Simulation summary

compound, space group, case, method, work function Φ [eV]
Y3ZnIn2, P-3m1, (01-14) facet, r2SCAN meta-GGA, 3.66
Hf3Zr2Ni2, C2/m, "(101) facet, no spin", r2SCAN meta-GGA, 4.14
Nb8Mn, I4/mmm, (411) surface, r2SCAN meta-GGA, 4.16
Ta2AuAl3, P63/mmc, (11-20) facet, r2SCAN meta-GGA, 4.53
Au2ZnGa2, P63/mmc, (0001) surface, r2SCAN meta-GGA, 4.00
AcAgBi2, P4/nmm, (112) facet, r2SCAN+rVV10, 4.01
Zr3S, P42/n, (111) facet, r2SCAN meta-GGA, 3.43
TiV5, C2/m, (11-2) facet, r2SCAN meta-GGA, 4.49
YNi3ZnB, P6/mmm, "(11-22) facet, no spin", r2SCAN meta-GGA, 4.04
Ti5NbFe4, R-3m, "(11-20) surface, no spin", r2SCAN meta-GGA, 4.34
Ti5Te8, C2/m, (20-1) facet, r2SCAN meta-GGA, 4.16
Fe2Ir, I4/mmm, (102) facet, r2SCAN meta-GGA, 4.59
Sc5AlSe4, I4/m, (001) facet, r2SCAN meta-GGA, 3.37
YPt2B, P6222, (11-22) facet, r2SCAN meta-GGA, 4.12
ZrTiZnN, Cmcm, (150) facet, r2SCAN meta-GGA, 3.63
Co2Ga3, P-3m1, (01-11) surface, r2SCAN meta-GGA, 4.45